{"formula": "Ga2Al4AsSb5", "sg": "Pmm2", "case": "neutral Al vacancy (site 2 of 3), 24-atom cell, from the pure elements", "xc": "hybrid DFT (HSE06)", "remark": "doubtful: it includes the strain energy of another functional's geometry", "formation energy [eV]": 3.2}
{"formula": "PtRb3H5", "sg": "P4/mbm, tetragonal", "case": "neutral interstitial Rb, 36-atom cell, μi = μi(pure element)", "xc": "TM", "remark": "doubtful: it includes the strain energy of another functional's geometry", "formation energy [eV]": 1.4}
{"formula": "HfY2P3", "sg": "P-3m1, trigonal", "case": "neutral vacant Y site, 24-atom cell, μi = μi(pure element)", "xc": "DFT (r2SCAN)", "formation energy [eV]": 5.3}
{"formula": "Ru6TaTi", "sg": "P4/mmm, tetragonal", "case": "neutral C in an interstitial position, 32-atom cell, μi = μi(pure element)", "xc": "DFT (PBEsol)", "formation energy [eV]": -0.9}